Computed values

Compound; Symmetry; Case; Theory; Remark; Result
Zr4TiNbN6; Amm2; -; PET-OMat-S (machine-learned potential); -; bulk modulus 236 GPa
monoclinic Pb3ZrTiSnO9; Cm; (010) in-plane biaxial strain of -0.5%; mBJ; doubtful; mean electron mass 2.31 m_e